First-principles data

| compound | symmetry | system | method | remark | result |
|---|---|---|---|---|---|
| Ti(CH3)2(ads) → Ti(CH2)(CH3)(ads) + H(ads) on Ti5Si3(0001) with mixed Si/Ti termination | - | - | optB88-vdW//rev-vdW-DF2 | the same calculation in rev-vdW-DF2 missed its lab check; the program warned about an electronic state | reaction barrier measured from the adsorbed reactant 0.74 eV |
| quartz (SiO2) | P3221 | Bi_Si center, charge 0, spin 1/2, about C1 symmetry, nucleus: Si with 4 O at 1.59 to 1.63 Å, 1.62 Å from the atom with the most spin | PBEsol on HSE06 geometries | the isotropic part lacks core polarization | ²⁹Si Fermi contact term 6.14 MHz; ²⁹Si anisotropic hyperfine parameter b (with A∥ = a + 2b) -1.15 MHz |
| SiH2Cl2* scission to SiHCl2* + H* on Si-terminated IrSi (011) (axis convention b < a < c) precovered by 5.1 F nm⁻² | - | 1.57 nm² of surface per periodic cell | harmonic transition-state theory on RPBE//rev-vdW-DF2 | - | log10 kb (s⁻¹ per site, unit coverages) at 300 °C 4.9 |
| HfZrO4 | Pc | La_Hf–W_Hf complex, polar orthorhombic phase, Hf and Zr in alternate (001) planes, charge -2, spin 3/2, about C1 symmetry, nucleus: Zr with 7 O at 2.08 to 2.22 Å, 3.43 Å from the atom with the most spin | HSE06 | hardly checked against measurements for such a metal; the isotropic part is numerically unsure by about 3 MHz; the isotropic part lacks core polarization | ⁹¹Zr principal hyperfine coupling constant of smallest magnitude -5.97 MHz; zirconium-91 principal hyperfine coupling (intermediate in magnitude) -6.65 MHz; largest-magnitude principal value of the ⁹¹Zr hyperfine tensor -7.37 MHz |
| pristine rutile SnO2(110) surface | - | band of the Hf-Cl stretch of Cl bonded to Hf (one mode per cell) at the reacting site after the step HfCl4 → HfCl3* + Cl*, cell covering 1.3 square nanometres | PBEsol | the product may have lower forms | avg. bond length (stretching bonds) 2.303 Å |
| pristine Mo(110) slab | - | band of the Mo-F stretch of F bonded to Mo and W (one mode per cell) at the reacting site before the step WF4* → WF3* + F* (earlier: WF6 dissociates at its bond to F, then the fragment gives F to the face), cell covering 1.1 square nanometres | rev-vdW-DF2 | such values missed their lab check in r2SCAN+rVV10 | ν̃_harm 338 cm-1 |
| O vacancy capturing one H in amorphous In-Al-O (In:Al = 2:1) | - | - | HISS | a learned potential made the glass; not checked against measurements | σ over sites of the H insertion energy per atom, from H2 gas into the vacancy, empty charge state 0, filled charge state +1, EF = CBM 0.34 eV; σ over sites of the H insertion energy per atom, from H2 gas into the vacancy, empty charge state +2, filled charge state +1, EF = CBM 0.50 eV |
| Ru(acac)2(CO)2 adsorbed on Ru(10-15) precovered with 5.9 O per nm² | - | 1.69 nm² cell, acac: acetylacetonate | optB88-vdW//rev-vdW-DF2 | the same calculation in rev-vdW-DF2 missed its lab check on clean surfaces; the layer rearranges into a higher form than its reference, and a lower one may exist; the search may have missed a lower arrangement of the layer | adsorption energy (negative values indicate binding) -2.15 eV |
| a-In–Ga–Zn–O with cation ratio In:Ga:Zn = 3:1:1 | - | O atom (bonded to 4 In; 3.25 Å from the defect) at an O vacancy holding one H (charge +1; as H on metal; the missing O was bonded to 4 In; nearest metals In at 2.1 Å, In at 2.2 Å, In at 2.6 Å, In at 2.6 Å and In at 3.7 Å) | r2SCAN | such values missed their lab check; a learned potential made the glass | electric quadrupole coupling constant C_Q of the O-17 nucleus 1.88 MHz; EFG asymmetry parameter η 0.81 |
| reaction Rh(C2H4)2(Cp)* → Rh(C2H4)2* + (Cp)* on Rh(111) precovered with 10.2 O per nm² | - | 1.57 nm² of surface per periodic cell | RPBE//rev-vdW-DF2 | the barrier may be too high, as the path starts above the reactants' lowest state; DFT didn't follow the whole path | ETS relative to the gas-phase reactant 2.05 eV |
| nitrogen vacancy near the interface between hexagonal BN and monolayer WSe2 | - | 1.9 Å into the h-BN from interface 1 | TASK | one site in one model; shallow levels aren't counted; includes a wider rearrangement of the stack | charge state stable throughout the bandgap of single-layer WSe2 1 e |
| aqueous [Sn(C2H3O2)2(OH)2(H2O)2] | - | octahedral, singlet, ligand bound by 2 carboxyl O; ligand, in any protonation state: acetate | ωB97M-V/SMD//B3LYP-D4 with 12 explicit outer waters | - | Σq_IAO(outer H2O) -0.04 e |
| product complex of the gas-phase protonolysis Co(CH2CHCH2)(CO)3 + CH3CH(CH3)OH → Co(CH3CH(CH3)O)(CO)3 + CH3CHCH2 | - | multiplicity = 1 | ωB97X-V | - | Co-C bond length (bond that breaks during the reaction) 2.12 Å; Mayer bond order of the Co–C bond broken in the reaction 1.09; H-O bond length (bond that breaks during the reaction) 2.35 Å; Mayer bond order of the H–O bond broken in the reaction 0.00; Co-O internuclear distance for the bond formed in going from reactants to products 1.90 Å; cobalt-oxygen bond order from Mayer analysis for the bond that the reaction forms 0.72 |
| CoSi | P213 | interstitial P, P takes a site of Si and pushes that atom out, under 1 bar each of PH3 and H2, if no compound forms | r2SCAN+rVV10 on rescaled r2SCAN geometries | not checked against measurements | log10 of the equilibrium concentration of dissolved P in atoms per host atom at 100 °C -76.7; log10 of the equilibrium concentration of dissolved P in atoms per host atom at 400 °C -42.2; log10 of the equilibrium concentration of dissolved P in atoms per host atom at 800 °C -26.0 |
| α-phase Al2O3(0001) surface after hydroxylation, with an areal density of bridging OH of 15.3 nm⁻² | - | reaction O-H* + Ga2Cl6 → O-Ga2Cl5* + HCl (first ligand exchange), cell cross-section 1.37 nm² parallel to the surface | r2SCAN+rVV10 | this method missed its lab check on barriers; a barrierless path may exist; a higher saddle may lie on the way; other bonds change too; the path ends above the lowest product, and the step's own rise may be far lower | effective energy barrier including the desorption step (largest climb from any state to any later state) 1.44 eV |
| (10-10) surface of AlN with one OH group bound to each outermost aluminum atom and one hydrogen atom to each outermost nitrogen atom | - | Al atom (bonded to 3 Cl, and to O of the surface) of intact adsorbed AlCl3, surface coverage 1.08 nm⁻² | r2SCAN ΔSCF on r2SCAN+rVV10 geometries | its lab check passed, but had no case like this; the surface is metastable, as it has a lower form; its calibration, in a metal, may not carry over; a bond of the surface opens | Al 2p3/2 binding energy (referenced to the vacuum level of the adsorbate-free surface, calibrated to one measured line) 79.01 eV |
| non-crystalline In-Ga oxide of metal composition In:Ga = 1:1 | - | interstitial H (charge 0; as H on metal; nearest metals In at 1.9 Å, Ga at 2.3 Å, In at 2.5 Å, Ga at 2.9 Å and In at 3.1 Å) | HSE06 | not checked against measurements; a learned potential made the glass; the structure isn't a minimum in HSE06 | energy gained per defect on disproportionation into the two neighbouring charge states, positive if this form is never stable, hydride only at -1 2.15 eV |
| F/a-HfO2 at 6.7 F atoms nm⁻² | - | Cl atom (bonded to Si, and to Hf of the surface) of intact adsorbed SiMe3Cl, surface coverage 0.84 nm⁻² | PBEsol ΔSCF on r2SCAN+rVV10 geometries | its lab check passed, but had no case like this; one small patch, and a learned potential made the glass; the surface is metastable, as it has a lower form | Cl 2p3/2 binding energy (referenced to the vacuum level of the adsorbate-free surface, calibrated to one measured line) 205.68 eV |
| excess Mg atom in non-crystalline W39Si23N38 | - | relaxation started from the biggest holes in the network, averaged over sites | r2SCAN | not checked against measurements; a learned potential made the glass; the glass settled further at some sites | heat of solution relative to bulk Mg -1.15 eV |
| GaN(10-10) surface with one terminal Ga-F bond per top-layer Ga and one terminal N-H bond per top-layer N | - | etch step *GaF + *NH + HF(g) + H2O(g) → *GaF-F + *NH-H + H2O(g) (HF splitting its H-F bond over GaF and NH, with H2O as the proton's relay), computational cell spanning 0.99 nm² in the surface plane | HSE06-D3(BJ)//r2SCAN+rVV10 | not checked against measurements | co-adsorption energy of the two reactant molecules (negative if bound) -1.26 eV; energy of the separated products relative to the separated reactants 0.92 eV; E(adsorbed products) − E(separated reactants) 0.24 eV; energy required to desorb the volatile reaction product 0.68 eV |
| non-crystalline Ga-Zn oxide of metal composition Ga:Zn = 1:1 | - | O atom (neighbours Ga at 1.85 Å (which has 4 O), Zn at 1.98 Å (4 O), Zn at 2.00 Å (3 O), Zn at 2.27 Å (5 O); 5.92 Å from the defect) at an O vacancy holding one H (charge 0; as H on metal; the missing O was bonded to 2 Ga and 1 Zn; nearest metals Ga at 1.9 Å, Ga at 2.0 Å, Zn at 3.4 Å, Ga at 3.7 Å and Ga at 3.7 Å) | LAK on r2SCAN geometries | not checked against measurements; a learned potential made the glass; this form is never the stable one in HSE06 | A_iso(¹⁷O) -50.4 MHz; oxygen-17 principal hyperfine parameter A of smallest magnitude -42.5 MHz; ¹⁷O hyperfine tensor eigenvalue of second-largest magnitude -42.8 MHz; ¹⁷O hyperfine principal value (largest in magnitude) -66.1 MHz |
| amorphous InGaZnO4 with a surface OH density of 6.9 nm⁻² | - | Zn atom (bonded to 3 O of the surface) of the adsorbed product of the step O-H* + O-ZnEt* → (O)2Zn* + C2H6 (earlier: ZnEt2 binds at O-H and loses Et as C2H6), surface coverage 0.86 nm⁻² | r2SCAN ΔSCF on r2SCAN+rVV10 geometries | its lab check passed, but had no case like this; one small patch, and a learned potential made the glass; the surface is metastable, as it has a lower form; the product may have lower forms | Zn 2p3/2 core-level shift with respect to the substrate line 1.42 eV; initial-state term of ΔEB(Zn 2p3/2) relative to the substrate line 1.15 eV; final-state component of the Zn 2p3/2 CLS (referenced to the substrate line) 0.27 eV |
| gas-phase reaction RhO2 → Rh + O2 | - | - | transition-state theory on CCSD(T)//PBE0-D3(BJ) with Lindemann falloff | the same calculation in ωB97M-V missed its lab check on main-group rates; the saddle lies below the separated products; a large T1 diagnostic; the program warned about an electronic state; spin-orbit coupling is treated only roughly; a ground state's spin is unsure | base-10 logarithm of the reaction rate constant in s⁻¹ at 300 °C in N2 at 100 Pa -26.5 |
| otherwise H-covered Si(001)-2×1 | - | band of the C-Si stretch of SiH3 bonded to C (mixed with the symmetric Si-C stretch of C bonded to four Si; one mode per cell) at the reacting site after the step Si2H6(g) → SiH3* + SiH3* (at the two atoms of one dimer (bare Si and bare C)), 2.4 nm² cell | PBEsol | the product may have lower forms | avg. bond length (stretching bonds) 1.884 Å |